Crystal  Symmetry  Method  Remark  Total magnetic moment per atom [μB/atom]
TmMg7  Cmcm  r2SCAN  4f moments left out  0.00
Co₄Pd₃  R-3m  r2SCAN  -  1.21
Mg₈Zn₇GeSi₁₆As₃₂  I-4  HSEsol  -  0.00
Tl₃BiTe  P2₁/m  r2SCAN  -  0.00
Fe₂VSe₃  Cmcm  r2SCAN  -  0.00
Rh₅InGa₄  P4/mmm  r2SCAN  -  0.00
ZrTaS4  P2/m  r2SCAN+rVV10  -  0.00
CsBiCl₄  C2/c  r2SCAN+rVV10  -  0.00
Ir2AsO6  C2/m  PBEsol  -  0.00
ScZrN₂  P6₃/mmc  r2SCAN  -  0.00
ScInS₃  P2₁/m  r2SCAN+rVV10  -  0.00
Cs₃P₂  C2/c  r2SCAN+rVV10  -  0.20
K₂Te₅  C2/m  r2SCAN  -  0.00
CsSb2S4  P-1  r2SCAN  -  0.00
MnIn₈Ga₇Al₁₆O₄₈  C2  r2SCAN  the magnetic order is undecided  0.05
YTi₄N₄  I4/m  r2SCAN  -  0.00